Computed values

Crystal  Symmetry  Method  Remark  Cl K-edge XANES first-peak cross section (BSE) [Mb]
LaHCl2  P63/mmc  the Bethe-Salpeter equation for an X-ray absorption spectrum (on r2SCAN's bands)  -  0.19
Ba3PbCl4F4  P4mm  the Bethe-Salpeter equation for an X-ray absorption spectrum (on r2SCAN's bands)  at one of Cl's 3 sites  0.15